Calculated properties

* NbIn3 (No. 139): DFT-PBEsol elastic Debye temperature 318.2 K